RhGeS3 (space group No. 12)
functional: r2SCAN+rVV10
Rh-site Vzz: 2.60 ×10²¹ V/m²
Rh quadrupolar asymmetry parameter ηQ: 0.82
Ge-site Vzz: -3.04 ×10²¹ V/m²
Ge quadrupolar asymmetry parameter ηQ: 0.07
magnitude of CQ(Ge): 14.4 MHz
highest Ge NQR frequency: 2.40 MHz

Cr2F5 (space group C2/c)
functional: r2SCAN+U
K0: 48 GPa

YCu4Ge2 (space group No. 65)
functional: DFT-r2SCAN
Y-site Vzz: 0.79 ×10²¹ V/m²
Y quadrupolar asymmetry parameter ηQ: 0.88
Ge-site Vzz: 9.17 ×10²¹ V/m²
Ge quadrupolar asymmetry parameter ηQ: 0.01
magnitude of CQ(Ge): 43.5 MHz
highest Ge NQR frequency: 7.25 MHz

mercurous perrhenate (HgReO4) (space group No. 14)
functional: DFT-r2SCAN
Eg (r2SCAN, no SOC): 2.95 eV